Crystal & Case & Theory & Remark & log₁₀[k_∞(100 °C)/(cm³ molec⁻¹ s⁻¹)] & log₁₀[k_∞(200 °C)/(cm³ molec⁻¹ s⁻¹)] & log₁₀[k_∞(300 °C)/(cm³ molec⁻¹ s⁻¹)] & log₁₀[k_∞(400 °C)/(cm³ molec⁻¹ s⁻¹)] \\
\hline
the gas-phase addition MoOF4 + N2H4 → Mo(NH2NH)(OH)F4 & - & transition-state theory with Eckart tunneling on CCSD(T)//ωB97X-D3(BJ) & not checked against measurements; may be far slower at low pressure; its basis overbinds saddles with such heavy atoms, so the barrier is probably too low & -23.3 & -21.7 & -20.6 & -19.7 \\
gas-phase reaction HF + Si(OSiH3)3 → H + SiF(OSiH3)3 & second reactant: a molecular model of an E′ centre, which is a threefold Si with an unpaired electron; surface modeled: silica & transition-state theory with Eckart tunneling on ωB97M-V//ωB97X-D3(BJ) & not checked against measurements & -21.0 & -19.4 & -18.3 & -17.5 \\
gas-phase protolysis Pt(acac)2 + N2H4 → Pt(NH2NH)(acac) + Hacac & Hacac: acetylacetone (enol), acac: acetylacetonate & transition-state theory with Eckart tunneling on PBE0-D3(BJ)//ωB97X-D3(BJ) & the same calculation in ωB97M-V missed its lab check on rates & -24.4 & -22.2 & -20.7 & -19.7 \\
gas-phase reaction Ru(C2H5)Cp(CO)2 + Si(OH)(CH3)(OSiH3)2 → Ru(OSi(CH3)(OSiH3)2)Cp(CO)2 + C2H6 & second reactant: a molecular model of a silanol beside a methyl; surface modeled: a low-k organosilicate & transition-state theory with Eckart tunneling on ωB97M-V//ωB97X-D3(BJ) & not checked against measurements & -49.1 & -42.4 & -38.0 & -34.9 \\
gas-phase ligand exchange Pt(CH3)2(cod) + SiH2Cl2 → Pt(CH3)(cod)Cl + SiH2ClCH3 & cod: 1,5-cyclooctadiene & transition-state theory with Eckart tunneling on PBE0-D3(BJ)//ωB97X-D3(BJ) & not checked against measurements; part of the path wasn't followed, so the barrier may be higher & -31.7 & -28.5 & -26.3 & -24.8 \\
gas-phase reaction MoCl5 + Si(NH2)(OSiH3)3 → Mo(NHSi(OSiH3)3)Cl4 + HCl & second reactant: a molecular model of an amino group on oxide; surface modeled: silicon oxynitride & transition-state theory with Eckart tunneling on ωB97M-V//ωB97X-D3(BJ) & not checked against measurements & -18.5 & -18.2 & -18.0 & -17.8 \\
gas-phase reaction SiH₂I₂ + HCl → SiH₂ClI + HI & - & transition-state theory with Eckart tunneling on PW6B95-D3(BJ)//ωB97X-D3(BJ) & the same calculation in ωB97M-V missed its lab check on rates & -32.3 & -28.1 & -25.4 & -23.4 \\
silyl-transfer reaction TiBr₄ + Si₂H₆ → Ti(SiH₃)Br₃ + SiH₃Br in the gas phase & - & transition-state theory with Eckart tunneling on r2SCAN-D4//ωB97X-D3(BJ) & not checked against measurements & -38.3 & -33.2 & -29.9 & -27.5 \\
gas-phase reaction WO₂Cl₂ + N₂H₄ → WO₂(NH₂NH)Cl + HCl & - & transition-state theory with Eckart tunneling on PW6B95-D3(BJ)//ωB97X-D3(BJ) & the same calculation in ωB97M-V missed its lab check on rates & -17.1 & -16.6 & -16.2 & -15.9 \\
gas-phase reaction Hf(MeCp)2(CH3)2 + HOSiH2OSiH2OH → Hf(OSiH2OSiH2OH)(MeCp)(CH3)2 + MeCpH & second reactant: a molecular model of a pair of neighbouring silanols; surface modeled: silica; MeCpH: 1-methylcyclopentadiene & transition-state theory with Eckart tunneling on PBE0-D3(BJ)//ωB97X-D3(BJ) & not checked against measurements; a proton relay through the neighboring OH wasn't searched, and can be far lower; another of the model's groups binds in the highest saddle, which may lie too low; part of the path wasn't followed, so the barrier may be higher & -22.5 & -21.5 & -20.7 & -20.2 \\
silyl-transfer reaction AlH(CH₃)₂ + Si₂Cl₆ → Al(SiCl₃)(CH₃)₂ + SiHCl₃ in the gas phase & - & transition-state theory with Eckart tunneling on PW6B95-D3(BJ)//ωB97X-D3(BJ) & not checked against measurements; a far lower saddle may exist & -21.5 & -20.1 & -19.2 & -18.6 \\
silyl-transfer reaction MoOF₄ + SiH₄ → MoO(SiH₃)F₃ + HF in the gas phase & - & transition-state theory with Eckart tunneling on CCSD(T)//ωB97X-D3(BJ) (ωB97X-V for some structures) & not checked against measurements; its basis overbinds saddles with such heavy atoms, so the barrier is probably too low & -38.0 & -32.7 & -29.1 & -26.6 \\